Calculated properties

Task: estimate the PBE0-1/3 result for MgAg₂SnTe₄ (space group C2, No. 5).
Answer: calculated band gap 2.30 eV

Task: estimate the PBEsol result for TiRuAl₂ (space group F-43m, No. 216) (+1.5% biaxial strain in the (111) plane).
Answer: calculated band gap 0.31 eV

Q: What does SCAN+rVV10 give for FeRh₂In (space group P4/mmm, No. 123)?
A: The net magnetization is 1.12 μB per atom.

Q: What does SevenNet-0+D3(BJ) (machine-learned potential) give for La3AuO6 (space group P2/m)?
A: The bulk modulus is 111 GPa.

Task: estimate the LDA+U result for Sr2CoN2O8 (space group C2/m).
Answer: net magnetization 0.23 μB per atom

Task: estimate the HSE06 result for MAX-phase V₂GaC (-0.5% uniaxial strain along [1-100]).
Answer: near-Fermi-level density of states (DOS, window half-width ≈ 0.2 eV) 0.432 states/eV per atom

Task: estimate the RPA@r2SCAN result for MoIrSi (space group P-62m, No. 189).
Answer: E_f -0.46 eV/atom

Task: estimate the PET-OMat-S (machine-learned potential) result for Ga2AlSb3 (space group F222).
Answer: cell volume per atom 24.0 A^3/atom